DFT results

Crystal	Space group	System	Method	Remark	Result
Mn3FeS6	R-3	-	BEEF-vdW	-	density of states within about 0.4 eV of the Fermi level 0.598 states/eV per atom; spin polarisation near the Fermi level -21.70 %; largest spin moment on one atom 2.566 μB
NiCo3Yb2Si4	C222	-	hybrid DFT (HSE06)	doubtful: it includes the strain energy of another functional's geometry	energy of mixing from YbNi2Si2 and YbCo2Si2 in the I4/mmm structure 4.070 meV/atom
MgPtAs	F-43m	neutral Mg-on-Pt antisite, 48-atom cell, from the pure elements	mBEEF	doubtful: it includes the strain energy of another functional's geometry	formation energy 1.37 eV
In4NP2As	Pm	-	M06-SX	-	theoretical gap between filled and empty levels 0.118 eV
IrHfGe(10-10) surface	P63mc	11.0 Å slab	r2SCAN+SOC	doubtful: it includes the strain energy of another functional's geometry	surface energy 1.98 J/m²
AgPS(100) surface	Pnma	17.7 Å slab	DFT (r2SCAN)	-	theoretical smallest direct gap 0.550 eV
Co6Hf2B	-	film, in (111) orientation,, around 9 Å in thickness, indices relative to the ordered structure's axes, outermost Co exchanged for Ni	hybrid DFT (HSE06)	-	theoretical band gap 0.00 eV
Al4TaTi	I-4m2	neutral Al-site vacancy (next to 8 Al and 4 Ta), 24-atom simulation cell, with respect to the elemental phases	hybrid DFT (HSE06)	doubtful: it includes the strain energy of another functional's geometry	formation energy 1.64 eV
AgCo	P3m1	-	DFT (r2SCAN)	-	density of states within about 0.2 eV of the Fermi level 0.565 states/eV per atom; mean Fermi velocity 4.848 10⁵ m/s; spin polarisation near the Fermi level -52.90 %; largest spin moment on one atom 2.016 μB
SnGe2	Imma	(001) surface, 6.0 Å film, hydrogen-capped	HSEsol	-	theoretical smallest direct gap 1.365 eV
Hf2Si	I4/mcm	W at the Hf position, substitution level 1/16	hybrid DFT (HSE06)	-	substitution energy 1.10 eV
AlZn2Mg2(100) surface	P4/mbm	16.5 Å slab	HSEsol	-	density of states within about 0.2 eV of the Fermi level 0.364 states/eV per atom
Rh3V2(110) surface	Immm	8.6 Å slab	DFT (r2SCAN)	-	work function 4.78 eV
W2S3Te	-	free-standing 2D crystal	WC	doubtful	electron affinity 4.23 eV
Zn3S2Te	P3m1	I at the S position (site 1 of 2), x_I = 25%	DFT-LDA	doubtful	net spin moment of the cell 0.000 μB; largest spin moment on one atom 0.000 μB
Ir3ZrMg2(010) surface	Cmmm	13.4 Å slab	BEEF-vdW	-	surface energy 2.16 J/m²